Simulation summary

- tetragonal RbCu4Se3 (P4/mmm, tetragonal): PBEsol average DOS within approximately ±0.4 eV of the Fermi level 0.473 states/eV per atom
- tetragonal Sr2CuNi3Sb4 (P-4m2, tetragonal), point defect C_i (q = 0), 30-atom cell: r²SCAN+rVV10 average DOS within approximately ±0.4 eV of the Fermi level 0.434 states/eV per atom
- orthorhombic FeSnPb (Ima2, orthorhombic): mBEEF (remark: doubtful: it includes the strain energy of another functional's geometry) ΔE_f 0.14 eV per atom
- monoclinic FeCo5Ga6 (C2/m, monoclinic), point defect Cd_Ga (next to 6 Co and 2 Fe), 1 in 12: WC average DOS within approximately ±0.4 eV of the Fermi level 0.607 states/eV per atom
- trigonal Ga3Al2BAs6 (P3m1, trigonal), point defect F_i (q = 0), 48-atom cell: HSE06 (remark: doubtful: a missing or small moment may come from starting with too little spin, or none) calculated largest gap near E_F 0.263 eV, calculated electronic gap between occupied and empty levels 0.000 eV, cell spin magnetic moment 0.000 μ_B, maximum site-projected spin moment 0.000 μ_B
- hexagonal BaAgSi (11-20) surface (P6_3/mmc, hexagonal), 6.6 Å film: PBEsol surface formation energy 0.84 J m⁻²
- trigonal RbKSn2Bi2 (P3m1, trigonal), point defect Bi_i (q = 0), 24-atom cell: HSE06 calculated electronic gap between occupied and empty levels 0.000 eV
- trigonal Ni7Cu2 (11-20) surface (P-31m, trigonal), 6.4 Å film: SevenNet-l3i5 (machine-learned potential) surface formation energy 2.09 J m⁻²
- cubic RhCoZnAl (F-43m, cubic): r2SCAN average DOS within approximately ±0.2 eV of the Fermi level 0.369 states/eV per atom, ⟨v_F⟩ 5.894 10⁵ m/s
- Janus SnSSe: GLLB-SC electron effective mass m* 0.39 m_e
- BaPb2 (Pnma): MS-PBEl (remark: doubtful: it includes the strain energy of another functional's geometry) ΔE_f -0.54 eV per atom
- rhombohedral Co2Pt2Ni3 (11-20) surface (R3m, rhombohedral), 6.5 Å film: PBEsol magnetic moment per atom 0.94 μ_B/atom